Computed values

We ran LDA on S on the Br site in hexagonal LaBr3 (1 out of 18) and found that its net magnetic moment of the simulation cell (spin only) is 1 μ_B and its largest atomic spin magnetic moment is 0.778 μ_B.
When Au3Ag8 [C2/m] is calculated with PBEsol, the volume per atom is 16.7 A^3/atom.